Calculations on RbNa2VO4 (space group No. 121) with r²SCAN yield a total magnetic moment per atom of 0.00 Bohr magnetons per atom.
Calculations on ScIrBi (space group No. 216) with GGA-PBE yield a total magnetic moment per atom of 0.00 Bohr magnetons per atom.